- gaseous Ga(NH2)(NHtBu)2, name: amidobis(tert-butylamido)gallium: ωB97X-D3(BJ) Hirshfeld charge on the Ga atom 0.54 e, Hirshfeld charge on the amido ligand -0.20 e, Hirshfeld charge on each tert-butylamido ligand -0.17 e